Calculations on the (10-10) surface of V2WB6 (space group P6/mmm) (9.0 Å film) with r²SCAN (remark: doubtful) yield a density of states within about 0.2 eV of the Fermi energy of 0.547 states/eV per atom. With HSE, we obtain for Mg2InBi (space group Pmmn) (remark: doubtful) a density of states within about 0.2 eV of the Fermi energy of 0.373 states/eV per atom. With HISS, we obtain for HfTiCu(101) (space group P4/mmm, #123) (film 11.7 angstroms in thickness) a density of states within about 0.2 eV of the Fermi energy of 0.476 states/eV per atom. With r²SCAN, we obtain for MoSiC₂ (space group R3m, #160) a density of states within about 0.2 eV of the Fermi energy of 0.357 states/eV per atom and a Fermi velocity averaged over the Fermi surface of 3.172 10⁵ m/s. Calculations on BaPt₂GeBi(100) (space group P2₁/m, #11) (film 9.5 angstroms in thickness) with HSE12 yield a density of states within about 0.2 eV of the Fermi energy of 0.351 states/eV per atom. With LDA, we obtain for Ca₂Mg₃Y (space group P4/mmm, #123) a density of states within about 0.2 eV of the Fermi energy of 1.052 states/eV per atom. Calculations on the (11-20) surface of Zr4GeC2S (space group P-6m2) (6.7 Å film) with GGA-PBEsol yield a density of states within about 0.2 eV of the Fermi energy of 0.610 states/eV per atom. Calculations on Ag₇Cu(100) (space group Cmmm, #65) (film 19.4 angstroms in thickness) with HSE yield a density of states within about 0.2 eV of the Fermi energy of 0.235 states/eV per atom. Calculations on AgCuIn2Bi2 (space group F222) with LDA yield a density of states within about 0.2 eV of the Fermi energy of 0.392 states/eV per atom. With GGA-PBEsol, we obtain for alpha′-Ag₃In(311) (space group Pm3̄m, #221) (film 5.0 angstroms in thickness) (remark: doubtful) a density of states within about 0.2 eV of the Fermi energy of 0.279 states/eV per atom. With r²SCAN, we obtain for WFeIr2 (space group I4/mmm) a density of states within about 0.2 eV of the Fermi energy of 0.531 states/eV per atom, a Fermi velocity averaged over the Fermi surface of 5.603 10⁵ m/s, a spin polarisation near the Fermi level of -16.60 % and a maximum local spin moment of 2.778 Bohr magnetons. With rev-vdW-DF2, we obtain for HfAgGe₂(100) (space group P4/nmm, #129) (film 9.6 angstroms in thickness) a density of states within about 0.2 eV of the Fermi energy of 0.598 states/eV per atom. Calculations on the (010) surface of Y3RhPd2In2Sn (space group Amm2) (13.2 Å film) with HSE yield a density of states within about 0.2 eV of the Fermi energy of 0.506 states/eV per atom. With GGA-PBEsol, we obtain for Hf₃RhCo₂(010) (space group Cmmm, #65) (film 13.4 angstroms in thickness) a density of states within about 0.2 eV of the Fermi energy of 0.873 states/eV per atom. Calculations on LaRuCoB₂ (space group I4̄m2, #119) with r²SCAN yield a density of states within about 0.2 eV of the Fermi energy of 0.294 states/eV per atom. Calculations on HfTi₂Si₂(101) (space group P4/mbm, #127) (film 10.5 angstroms in thickness) with HSE yield a density of states within about 0.2 eV of the Fermi energy of 0.534 states/eV per atom. With GGA-PBEsol, we obtain for SrAuGa₂Sn (space group Imm2, #44) a density of states within about 0.2 eV of the Fermi energy of 0.309 states/eV per atom. With HSE12s, we obtain for TiNbV (space group P4/nmm) a density of states within about 0.2 eV of the Fermi energy of 1.084 states/eV per atom. With MS0, we obtain for HfPdAu₂(001) (space group Pmmn, #59) (film 5.0 angstroms in thickness) a density of states within about 0.2 eV of the Fermi energy of 0.490 states/eV per atom. Calculations on HfTiTaPd (space group P4mm, #99) with r2SCAN+SOC yield a density of states within about 0.2 eV of the Fermi energy of 0.860 states/eV per atom and a Fermi velocity averaged over the Fermi surface of 3.915 10⁵ m/s. Calculations on the (110) surface of Sc5CN4 (space group I4/m) (10.1 Å film) with MVS yield a density of states within about 0.2 eV of the Fermi energy of 0.292 states/eV per atom. Calculations on Ti₃MoC₃N(112̄0) (space group R3m, #160) (film 4.5 angstroms in thickness) with LDA yield a density of states within about 0.2 eV of the Fermi energy of 0.465 states/eV per atom. With r²SCAN, we obtain for the (10-10) surface of La6In2Sb (space group P-62m) (15.1 Å film) a density of states within about 0.2 eV of the Fermi energy of 1.431 states/eV per atom. Calculations on TaGa₂Al(100) (space group I4/mmm, #139) (film 11.4 angstroms in thickness) with GGA-PBEsol yield a density of states within about 0.2 eV of the Fermi energy of 0.384 states/eV per atom.